Simulation summary

Q: What does r2SCAN give for SnTiF6 (space group Fm-3m, no. 225)?
A: The calculated bandgap is 2.7 eV.

Task: estimate the AM05 result for RbMgCuTe2 (space group I-4m2, no. 119).
Answer: lowest zone-centre optic mode frequency (negative when imaginary) 53.26 cm⁻¹